MACE-MPA-0 (machine-learned potential) predicts that monoclinic PtNb3Si4 (Pm, No. 6) has a shear modulus (Hill average) of 37.35 GPa and a Young's modulus (Hill average) of 104.5 GPa. PET-OMat-S+D3(BJ) (machine-learned potential) gives tetragonal MnLi2F6 (P4_2/mnm, No. 136) a shear modulus (Hill average) of 31.70 GPa, a Young's modulus (Hill average) of 80.08 GPa, an elastic constant C11 of 88.70 GPa, an elastic constant C12 of 51.99 GPa, an elastic constant C13 of 28.56 GPa and an elastic constant C33 of 111.6 GPa. CHGNet 0.3.0 (machine-learned potential) gives infinite-layer CuCaO2 a shear modulus (Hill average) of 45.97 GPa, a Young's modulus (Hill average) of 120.0 GPa, an elastic constant C11 of 246.6 GPa, an elastic constant C12 of 124.8 GPa, an elastic constant C13 of 34.66 GPa and an elastic constant C33 of 131.3 GPa. MACE-MPA-0 (machine-learned potential) gives tetragonal In4CuNi (I422, No. 97) a shear modulus (Hill average) of 23.83 GPa, a Young's modulus (Hill average) of 64.05 GPa, an elastic constant C11 of 111.8 GPa, an elastic constant C12 of 55.16 GPa, an elastic constant C13 of 49.50 GPa and an elastic constant C33 of 89.30 GPa.